{"compound": "Ba2HfSe4", "space_group": "I4/mmm", "system": "(100) surface, 12.8 Å film", "method": "HISS", "remark": "doubtful: it includes the strain energy of another functional's geometry", "specific surface energy [J/m^2]": 0.4}
{"compound": "MgTl₂Cl₄", "space_group": "C2/m, monoclinic", "method": "MS0", "CBM effective mass [mₑ]": 0.98}
{"compound": "ZnIn2Se4", "space_group": "P-42m", "method": "vdW-DF-C09", "elastic tensor component C44 [GPa]": 29.01, "νH": 0.300, "polycrystalline longitudinal elastic wave velocity vl [km/s]": 3.588, "polycrystalline transverse sound velocity [km/s]": 1.918, "Debye temperature derived from elastic moduli [K]": 213.7}
{"compound": "Mn5Si3-type V₅Si₃", "method": "r2SCAN+rVV10", "electronic density of states near the Fermi level (within about 0.4 eV) [states/eV per atom]": 0.700, "spin polarization ratio near the Fermi energy [%]": 7.98, "maximum spin magnetic moment on a single atom [μB]": 0.746}
{"compound": "W", "space_group": "Im-3m", "system": "Re substituting for W, 1 in 32", "method": "revTPSS", "electronic density of states near the Fermi level (within about 0.4 eV) [states/eV per atom]": 0.548}
{"compound": "Cr₂CuN", "space_group": "Pmmn, orthorhombic", "method": "DFT-r2SCAN", "remark": "doubtful: it includes the strain energy of another functional's geometry", "enthalpy of formation [eV/atom]": 0.0}
{"compound": "InGa3N2As2", "space_group": "R3m", "system": "(11-20) surface, 9.1 Å film", "method": "DFT-HSE06", "EA [eV]": 4.3}
{"compound": "CaLa₂RhS₆", "space_group": "R-3, rhombohedral", "method": "SevenNet-0 (machine-learned potential)", "elastic tensor component C11 [GPa]": 95.29, "elastic tensor component C12 [GPa]": 57.67, "elastic tensor component C13 [GPa]": 28.55, "elastic tensor component C33 [GPa]": 38.82, "elastic tensor component C44 [GPa]": 2.93, "highest phonon frequency at q = 0 for the cell used in the calculation [cm-1]": 347.4}
{"compound": "Fe₅Ir₇", "space_group": "Cmmm, orthorhombic", "method": "DFT-HSE06", "remark": "not the ground state; doubtful", "enthalpy of formation [eV/atom]": -0.1}
{"compound": "AsSe₂", "space_group": "C2, monoclinic", "system": "2D form, 1 layer", "method": "rVV10", "calculated smallest valence-to-conduction band gap at the same k-point [eV]": 1.657}
{"compound": "α-Nb₂C", "space_group": "Pnma, orthorhombic", "system": "(010) slab, 9.2 Å film", "method": "DFT-HSE06", "electronic density of states near the Fermi level (within about 0.2 eV) [states/eV per atom]": 0.362}
{"compound": "ordered Ba₀.₅Ca₀.₅", "space_group": "P4/nmm, tetragonal", "system": "(100) slab, 7.0 Å film", "method": "PET-OMat-S (machine-learned potential)", "specific surface energy [J/m^2]": 0.3}
{"compound": "MnRu₂As", "space_group": "Fm-3m, cubic", "system": "gold atom occupying a ruthenium lattice site (Au_{Ru}), 1 in 16", "method": "DFT (LDA)", "remark": "doubtful: it includes the strain energy of another functional's geometry", "substitutional energy [eV]": 1.9}
{"compound": "CsICl₆", "space_group": "R-3m, rhombohedral", "system": "(11-20) slab, 15.0 Å film", "method": "DFT-HSE06", "EA [eV]": 4.6}
{"compound": "BaPt4Al4", "space_group": "I4/m", "system": "(001) surface, 9.2 Å film", "method": "r2SCAN+SOC", "remark": "doubtful", "electronic density of states near the Fermi level (within about 0.2 eV) [states/eV per atom]": 0.521}
{"compound": "ordered Mg₀.₄Zn₀.₆S₀.₄Te₀.₆", "space_group": "Cm, monoclinic", "system": "neutral vacancy on the tellurium sublattice (V_{Te}) (site 2 of 3), 30-atom cell, from the pure elements", "method": "DFT-r2SCAN", "formation energy [eV]": 2.8}